Simulation summary

Task: estimate the optB88-vdW//rev-vdW-DF2 result for CH$_{3}$CHC(ads) → CH$_{2}$CHC(ads) + H(ads) on the Ir(211) surface (remark: the same calculation in rev-vdW-DF2 missed its lab check).
Answer: activation energy (E$_{a}$) relative to the adsorbed reactant state 0.59 eV

Q: What does PBEsol (partly with r²SCAN force constants) + T-matrix and Boltzmann transport give for Pt on In's site in ZnInGaO4 [R3m] (ordered model, charge +1, no free-carrier scattering, 1e20 defects/cm³) (remark: the same calculation in r2SCAN missed its lab check on dopants that give free carriers; the defect's scattering is probably a little low; the real, disordered material conducts heat much less well)?
A: The average phonon-defect scattering rate at 0.5 THz due to force-constant changes only is 0.0093 ns⁻¹, the average phonon-defect scattering rate at 1 THz due to force-constant changes only is 0.14 ns⁻¹, the average phonon-defect scattering rate at 1.5 THz due to force-constant changes only is 0.77 ns⁻¹, the average phonon-defect scattering rate at 2 THz due to force-constant changes only is 4.2 ns⁻¹, the average phonon-defect scattering rate at 3 THz due to force-constant changes only is 23 ns⁻¹ and the average phonon-defect scattering rate at 4 THz due to force-constant changes only is 53 ns⁻¹.

Q: What does PBEsol ΔSCF on r²SCAN+rVV10 geometries give for a surface Hf atom (bonded to 6 O, and to C of the adsorbate; 0.9 Å below the adsorbate-free surface's top heavy atom) beside intact adsorbed ZnEt2 on clean monoclinic HfO$_{2}$(-111) slab (adsorbed at an areal density of 0.76/nm²) (remark: its lab check passed, but had no case like this; its calibration, in a metal, may not carry over; less sure for a transition metal in a compound)?
A: The Hf 4f7/2 binding energy (referenced to the vacuum level of the adsorbate-free surface, calibrated to one measured line) is 21.25 eV.

Q: What does r²SCAN on HSE06 geometries give for platinum at an interstitial site (Pt$_{\mathrm{i}}$) in β-Si$_{3}$N$_{4}$ (charge +1, spin 1/2, about Ci symmetry, nucleus: Pt with 6 N at 2.40 to 2.67 Å, part of the defect and with the most spin)?
A: The Voronoi atomic spin population ρ is 0.675 electrons.

Q: What does harmonic transition-state theory on RPBE//rev-vdW-DF2 give for SiBr$_{3}$Cl(a) → SiBr$_{3}$(a) + Cl(a) on the Si-terminated (10-12) face of NbSi$_{2}$ (remark: the path may rise further; only an estimate, as no saddle converged; the reactant is unbound in this method, so this means little)?
A: The log10(k$_{f}$/s⁻¹) at 200 °C is 5.7, the log10(k$_{f}$/s⁻¹) at 300 °C is 6.8 and the log10(k$_{f}$/s⁻¹) at 400 °C is 7.6.

Task: estimate the RPBE + dilute-defect thermodynamics result for a missing rhodium atom (VRh) in RhSi (rhodium silicide) [P2$_{1}$3, #198] (remark: not checked against measurements).
Answer: low-temperature effective formation energy at exact stoichiometry 1.00 eV

Q: What does LAK + Landauer transport give for N at the (21-31) twin boundary in hcp Ru (interstitial, 3.21 solute atoms per nm²) (remark: the same calculation in r2SCAN missed its lab check on pure metals' clean boundaries; may not be converged)?
A: The ΔRA relative to the clean boundary is 0.173 fΩ m², the specific resistance is 0.951 fΩ m², the average probability of electron reflection is 59.1 % and the area-normalised Landauer conductance, G/A is 0.6210 ×10¹⁵ S/m².

Task: estimate the rev-vdW-DF2//r²SCAN+rVV10 result for the reaction AlMe* → Al* + Me* (further dissociation; following AlMe3 → AlMe2* + Me* and then AlMe2* → AlMe* + Me*; the grafted Al is bonded to four Mo of the surface) on bare Mo(110) (1.12 nm² cell) (remark: not checked against measurements).
Answer: reaction energy into the product at the optimal site identified -0.10 eV

Task: estimate the r²SCAN+rVV10 result for the etch step (*C)3SiH + H2O(g) → (*C)2SiH(OH) + *CH (H2O breaking the Si-C back bond) on (0001)-oriented 4H-SiC in which every outermost silicon atom carries one hydrogen atom (supercell cross-section 0.98 nm²) (remark: on the hexagonally stacked one of this polytype's two terraces; charges from the smooth valence density).
Answer: q$_{Bader}$(TS) summed over the atoms from the gas -0.21 e and total Bader charge of the gas-derived atoms in the adsorbed product state -0.92 e

Q: What does HSE06 ΔSCF on r²SCAN geometries give for the O atom (of those within 4 Å) whose 1s level changes most at an O vacancy (charge +2) in In-Ga-Zn oxide (amorphous, 3:2:1 metal atomic ratio) (remark: not checked against measurements; a learned potential made the glass; without the cell's charged background, about 0.2 eV higher per unit of positive charge; some sites include a lasting rearrangement of the glass)?
A: The average O 1s binding energy shift of 8 sites with respect to the O average in the defect-free film is 0.06 eV, the O 1s chemical shift with respect to the average O 1s binding energy in the defect-free film, lowest of 8 sites is -0.69 eV and the highest O 1s core-level shift among 8 sites, relative to the mean O 1s binding energy of the defect-free film is 0.84 eV.

Q: What does PBEsol give for zinc blende Al0.75Sc0.25N with Lu on 2.08% of the cation sites (stress-free, one quasi-random Al35Sc12LuN48 cell) (remark: not checked against measurements)?
A: The energy above the wurtzite phase is 99.5 meV per formula unit.

Q: What does r²SCAN ΔSCF give for a missing oxygen atom adjacent to fluorine incorporated on the oxygen sublattice (VO–FO) in corundum (Al$_{2}$O$_{3}$) (charge -1, atom: F with 3 Al at 1.73 to 2.14 Å, part of the defect) (remark: such values missed their lab check, which had only other elements)?
A: The F 1s BE shift referenced to the fluorine-on-oxygen defect with charge +1 is -2.28 eV, the initial-state contribution to the F 1s core-level shift relative to substitutional F on the O site in charge state +1 is -2.20 eV and the final-state screening term in ΔE$_{B}$(F 1s) relative to F_O(q = +1) is -0.08 eV.

Q: What does HSE06 ΔSCF on r²SCAN geometries give for interstitial N in BN [F-43m] (charge -1, atom: B with 4 N at 1.39 to 1.63 Å, 1.4 Å from the defect) (remark: such values missed their lab check, which had only other elements)?
A: The B 1s core-level shift relative to the perfect crystal is -1.75 eV.

Q: What does r²SCAN+rVV10 + harmonic transition-state theory on rescaled rev-vdW-DF2 geometries and vibrations give for outward diffusion of O at the Al-terminated γ-TiAl(110) surface (indices of the four-atom cell, the most weakly bound atom of an adsorbed layer of 4.4 O atoms/nm² (3 per cell), with the others left on the surface, from its most stable site up to 2.15 Å deep to that on the surface) (remark: not checked against measurements; the slab may have a lower magnetic state; the shallow and deep sites lie at nearly one depth)?
A: The lg(k/s⁻¹) at 200 °C is 3.1, the lg(k/s⁻¹) at 300 °C is 4.8 and the lg(k/s⁻¹) at 400 °C is 6.1.

Task: estimate the a mean-field microkinetic model on RPBE//rev-vdW-DF2 (worse than guessing on published processes) result for thermal ALD of IrAl on Al/Ir-terminated IrAl(110) from Ir(EtCp)(cod), then Al(CH3)3 (doses: 10 Pa for 2 s then 100 Pa for 10 s, with 5 s purges, cod: 1,5-cyclooctadiene) (remark: this model missed its lab check; the model has no sink for the precursor's carbon, so any that stays limits growth; no growth of IrAl, with solid C favoured; that may be false, as this functional puts deposition too far uphill).
Answer: net Al loading per cycle at T = 100 °C 0.00 atoms/nm², net Ir loading per cycle at T = 100 °C 0.00 atoms/nm², net Al loading per cycle at T = 200 °C 0.00 atoms/nm², net Ir loading per cycle at T = 200 °C 0.00 atoms/nm², net Al loading per cycle at T = 300 °C 0.00 atoms/nm² and net Ir loading per cycle at T = 300 °C 0.00 atoms/nm²

Task: estimate the RPBE//r²SCAN+rVV10 result for the reaction O-SiH(NMe2)2* + H2O → O-SiH(NMe2)(OH)* + HNMe2 (co-reactant's ligand exchange; following O-H* + SiH(NMe2)3 → O-SiH(NMe2)2* + HNMe2; the grafted Si is bonded to one O of the surface) on a-SiO$_{2}$ surface, OH coverage 4.1 nm⁻² (periodic surface cell, 1.45 nm²) (remark: r2SCAN+rVV10 missed its lab check on barriers; a higher saddle may lie on the way; one patch of a glass that a learned potential made).
Answer: energy barrier measured from the adsorbed state 0.33 eV, E$_{TS}$ relative to separated reactants 0.23 eV and overall reaction barrier, maximum energy rise from any state to a subsequent state, including product desorption 0.45 eV

Task: estimate the PBEsol result for randomly placed interstitial O atoms in Al3Nb [I4/mmm] (D022 structure, 12.0 per 100 lattice sites).
Answer: shortest O–O distance 2.45 angstrom, smallest separation between any oxygen atom and its nearest niobium neighbour 2.10 angstrom, smallest separation between any oxygen atom and its nearest aluminum neighbour 1.79 angstrom, shortest Nb–Nb distance 3.53 angstrom, smallest separation between any niobium atom and its nearest aluminum neighbour 2.61 angstrom and shortest Al–Al distance 2.56 angstrom

Q: What does r2SCAN give for InSb [F-43m]?
A: The Bader charge of In (on the site beside 4 Sb) is 0.52 e and the Bader charge of Sb (on the site beside 4 In) is -0.52 e.

Task: estimate the HSE06 ΔSCF on r²SCAN geometries result for an O atom (neighbours Ga at 1.76 Å (which has 4 O), Ga at 1.81 Å (4 O); 2.56 Å from the defect) at an O vacancy holding one H (charge -1; as H on metal; the missing O was bonded to 3 Ga; nearest metals Ga at 1.5 Å, Ga at 1.7 Å, Ga at 2.2 Å, Ga at 2.9 Å and Ga at 3.4 Å) in Ga$_{2}$O$_{3}$ in the amorphous phase (remark: not checked against measurements; a learned potential made the glass; metals trap two of the electrons, and in HSE06 such forms are almost never as stable as charge +1; includes a lasting rearrangement of the glass; without the cell's charged background, about 0.2 eV higher per unit of positive charge).
Answer: O 1s binding energy relative to the average for oxygen in the defect-free film -0.88 eV

Q: What does r²SCAN molecular dynamics give for the recoil ejection of Si(OH) from the surface of Si(100)-(2×1), with one OH and one H on each dimer, and every OH on the same side of the row (COM kick to Si(OH) along the outward normal, E$_{recoil}$ = 8.674 eV, 3 Si-Si bonds to slab, group's Si at depth 2.04 Å from topmost atom, A$_{cell}$ = 1.18 nm², T = 0 K, one run)?
A: The Si(OH) kinetic energy perpendicular to the surface at 8.67 fs is 7.68 eV, the Si(OH) kinetic energy perpendicular to the surface at 19.17 fs is 5.33 eV, the Si(OH) kinetic energy perpendicular to the surface at 29.67 fs is 3.53 eV, the Si(OH) kinetic energy perpendicular to the surface at 43.17 fs is 2.50 eV, the Si(OH) kinetic energy perpendicular to the surface at 59.67 fs is 1.93 eV and the Si(OH) kinetic energy perpendicular to the surface at 79.17 fs is 1.38 eV.

Task: estimate the LDA result for TiO$_{2}$ (anatase, 8 f.u.) with 4 of the O sites occupied by F and 1 of the Ti sites vacant (most stable of the configurations tested, unstressed, P2 space group, axes in the ideal anatase setting with a ≤ b) (remark: not checked against measurements).
Answer: unit cell parameter a 3.775 angstrom, lattice parameter b 3.775 angstrom, unit-cell dimension c 9.259 angstrom, cell volume divided by the number of formula units 32.98 Å^3 and max. cell-angle deviation from 90° 0.6 degrees

Q: What does r²SCAN+rVV10 on rev-vdW-DF2 geometries give for an ordered monolayer of the phosphonic acid C6H7O3P (R-PO(OH)2 → RPO3* + H2, R = phenyl) on unfunctionalized TiN(100) (3.2 molecules/nm², 2 per cell) (remark: this kind of calculation missed its lab check; such changes were mostly too negative)?
A: The work function difference (coated minus uncoated) is 0.78 eV.

Task: estimate the transition-state theory on HSE06-D3(BJ)//r²SCAN+rVV10 result for the etch step Cl2(g) → Cl (held as an anion, near the surface but with no covalent bond to it) + Cl (on 1 S) (Cl2 breaking its Cl-Cl bond) on monolayer MoS2 (1.40 nm^2 surface supercell) (remark: not checked against measurements; a lower path may exist).
Answer: log10 r (r in s⁻¹ per free site) from the gas phase at 1 Torr, 25 °C -18.9, log10 r (r in s⁻¹ per free site) from the gas phase at 1 Torr, 250 °C -9.6, log10 r (r in s⁻¹ per free site) from the gas phase at 1 Torr, 600 °C -4.6, log10 k (k in s⁻¹) at 25 °C, starting from the adsorbed state -13.6, log10 k (k in s⁻¹) at 250 °C, starting from the adsorbed state -2.5 and log10 k (k in s⁻¹) at 600 °C, starting from the adsorbed state 3.4

Q: What does r2SCAN give for an O atom (bonded to 2 Ga and 2 Zn; 3.70 Å from the defect) at interstitial H (charge -1; as a hydroxyl; nearest metals Ga at 2.4 Å, Ga at 2.4 Å, Ga at 2.5 Å, In at 2.7 Å and In at 2.9 Å) in In-Ga-Zn oxide (amorphous, 1:4:1 metal atomic ratio) (remark: not checked against measurements; a learned potential made the glass; metals trap two of the electrons, and in HSE06 such forms are almost never as stable as charge +1; includes a lasting rearrangement of the glass; without the cell's charged background, about 0.2 eV higher per unit of positive charge; with the core hole its sign may differ)?
A: The initial-state chemical shift of the O 1s binding energy from its mean in the defect-free film is 0.45 eV and the defect-induced initial-state shift in the O 1s binding energy of the same atom is -0.18 eV.

Q: What does transition-state theory on rev-vdW-DF2//r²SCAN+rVV10 (no better than guessing on published processes) give for the initial uptake of bis(acetylacetonato)dioxomolybdenum with no inhibitor on bare Mo(110) versus AlN(0001), with NH2 on three in four of the top Al atoms and NH3 on the rest (precursor at 10 Pa) (remark: this method missed its lab check on sticking probabilities; first steps on ideal surfaces, not a film's selectivity; the limits are for a further step that takes 1 s or no time; this approach missed its lab check on selectivity; uptake on AlN may be too high; uptake on Mo(110) may be too high)?
A: The lower bound on the uptake rate on Mo(110) relative to that on AlN at 150 °C, as log10 is 13.8, the lower bound on the uptake rate on Mo(110) relative to that on AlN at 250 °C, as log10 is 12.7, the lower bound on the uptake rate on Mo(110) relative to that on AlN at 350 °C, as log10 is 11.9, the upper limit of log10 of the uptake rate on Mo(110) over that on AlN at 150 °C is 17.0, the upper limit of log10 of the uptake rate on Mo(110) over that on AlN at 250 °C is 17.5 and the upper limit of log10 of the uptake rate on Mo(110) over that on AlN at 350 °C is 15.9.

Task: estimate the HSE06 on r²SCAN geometries result for an O atom (bonded to 1 In and 3 Zn at 1.88 to 2.19 Å) in amorphous indium-zinc oxide (1:3 In:Zn) (undefected host, quenched structure no. 4) (remark: such values missed their lab check; a learned potential made the glass).
Answer: ¹⁷O QCC (C_Q) 3.00 MHz

Q: What does scalar-relativistic Hartree-Fock give for an isolated pair of neutral P and Bi atoms (lowest electronic state found, relative to the separate atoms) (remark: not checked against measurements; lacks spin-orbit coupling, which matters here)?
A: The E$_{int}$ at R = 1.6 Å is 13.80 eV, the E$_{int}$ at R = 1.8 Å is 4.910 eV, the E$_{int}$ at R = 2 Å is 1.224 eV and the E$_{int}$ at R = 2.2 Å is -0.187 eV.

Task: estimate the r²SCAN+rVV10 result for wurtzite AlN with 16.7% Mg and 16.7% Zr on the cation sublattice ((0001) epitaxial film, 0% biaxial strain, alloy modeled by one Al$_{32}$Mg$_{8}$Zr$_{8}$N$_{48}$ SQS).
Answer: mean BEC of N perpendicular to c -2.69 e and average Born effective charge of N along the c axis -2.87 e

Task: estimate the rev-vdW-DF2 result for loss of one H atom from adsorbed CH2CNCH to the surface, forming CH2CNC* and H*, on Al-terminated RuAl(100) (remark: not checked against measurements).
Answer: reaction energy relative to isolated adsorbed species, without coadsorbate interactions 0.89 eV

Q: What does r²SCAN+rVV10 give for wz-Al$_{0.75}$Sc$_{0.25}$N with Ge and compensating vacancies on 6.25% and 2.08% of the cation lattice sites, respectively (stress-free, Al$_{32}$Sc$_{12}$Ge$_{3}$N$_{48}$ SQS supercell, one configuration)?
A: The effective coordination number (ECN) of Al is 4.0, the mean bond distance of Al to its bonded neighbours is 1.898 angstrom, the effective coordination number (ECN) of Sc is 4.0, the mean bond distance of Sc to its bonded neighbours is 2.078 angstrom, the effective coordination number (ECN) of Ge is 3.9 and the mean bond distance of Ge to its bonded neighbours is 1.876 angstrom.

Q: What does PBEsol (partly with r²SCAN force constants) + T-matrix and Boltzmann transport give for Hf on Be's site in wurtzite BeO [P63mc] (charge +2, no free-carrier scattering, 1e20 defects/cm³, averaged over directions) (remark: the same calculation in r2SCAN missed its lab check on dopants that give free carriers; the defect's scattering is probably a little low; rough, as a distortion around the defect is nearly unstable)?
A: The lattice thermal conductivity (T = 300 K, boundary mean free path Λ$_{b}$ = 20 nm) is 41.7 W/(m·K), the lattice thermal conductivity (T = 300 K, boundary mean free path Λ$_{b}$ = 100 nm) is 82.6 W/(m·K) and the lattice thermal conductivity (T = 300 K, boundary mean free path Λ$_{b}$ = 1000 nm) is 112 W/(m·K).

Task: estimate the PBE0-D3(BJ) result for the gas-phase reaction InH2Ph → InH2 + Ph.
Answer: length of the In-C bond to the dissociating ligand before dissociation 2.140 angstrom, total bond order to the leaving ligand (Wiberg-Mayer analysis) 0.86, compliance-based force constant of the bond that breaks 208 N/m, total Bader charge of the departing ligand in the reactant complex -0.41 e and electronic dissociation energy with fragments kept at their geometries in the reactant 326 kJ/mol